We ran DFT-r2SCAN on scheelite SrWO$_{4}$ (No. 88) (uniaxial strain ∥ [110]: +0.75%) and found that its total (electronic + ionic) dielectric constant is 8.7. Experiment gives unstrained SrWO4 (scheelite, I41/a) a static permittivity of 8.1 (ceramic, microwave frequency).
When Na$_{2}$LaO$_{6}$I (No. 148) is calculated with MACE-MPA-0 (machine-learned potential) (remark: without LO-TO splitting), the highest Γ-point phonon frequency is 693 cm-1.
When VMoSSe3 (P3m1) (lattice fixed to that of TaMoSSe3) is calculated with rVV10, the calculated E$_{g}$ is 0.00 eV.
We ran DFT-PBEsol on Sc$_{2}$HfSe$_{4}$ (No. 65) (cell parameters taken from Sc$_{2}$HfS$_{4}$) and found that its mean density of states in a window of roughly ±0.2 eV centred on E$_{F}$ is 0.404 states/eV per atom.
When CsRbPtH$_{2}$ (No. 160) is calculated with r2SCAN+rVV10, the volume is 29.5 Å^3/atom.
We ran vdW-DF-cx on Hf2SnZrSe8 (P3m1) and found that its calculated direct band gap is 0.978 eV.
When Hf2N2Se (P63/mmc) (-0.75% biaxial strain in the (0001) plane) is calculated with DFT-PBEsol, the lowest ω$_{opt}$(Γ) (< 0 if imaginary) is 53.41 cm-1.
When WSbO$_{4}$ (No. 30) is calculated with OFR2 (remark: doubtful: it includes the strain energy of another functional's geometry), the E$_{f}$ is -1.65 eV per atom.
When Na2SnTeO6 (R-3) is calculated with DFT-PBEsol, the direction-averaged hole mass m$_{h}$ (harmonic mean) is 3.258 m0, the polycrystalline shear modulus in the Voigt-Reuss-Hill approximation is 71.23 GPa, the Hill Young's modulus E$_{H}$ is 182.4 GPa, the elastic stiffness constant C$_{11}$ is 260.6 GPa and the elastic stiffness constant C$_{12}$ is 89.77 GPa.
We ran PET-OMat-S (machine-learned potential) on Sn$_{2}$SeS (No. 141) (remark: without LO-TO splitting) and found that its highest Γ-point phonon frequency is 163 cm-1.
When Zr2TaSi2 (P4/mbm) is calculated with DFT-r2SCAN, the bulk resistivity at room temperature is 15.2 micro-ohm cm.
We ran DFT-PBEsol on MgCd3Ge2O8 (R-3m) (remark: doubtful) and found that its average ε$_{∞}$ is 4.731, its average κ$_{L}$ at 300 K is 6.963 W/(m K), its phonon thermal conductivity κ$_{ph}$ in the plane normal to c at 300 K is 6.271 W/(m K), its lattice thermal conductivity κ$_{L}$ along c at 300 K is 8.348 W/(m K), its orientation-averaged phonon thermal conductivity at 300 K for isotopically pure material is 7.086 W/(m K) and its static refractive index n(0) averaged over directions is 2.175.
We ran DFT-r2SCAN on α-RbN$_{3}$ and found that its volume is 18.6 Å^3/atom.
When Sc$_{2}$GaP (No. 63) is calculated with DFT-r2SCAN (remark: without LO-TO splitting), the highest Γ-point phonon frequency is 368 cm-1.
When Zr$_{6}$Ti$_{4}$ZnAg (No. 139) is calculated with DFT-r2SCAN, the mean density of states in a window of roughly ±0.4 eV centred on E$_{F}$ is 1.103 states/eV per atom.
When LaAg$_{4}$In (No. 216) is calculated with MACE-MPA-0 (machine-learned potential), the volume is 21.5 Å^3/atom.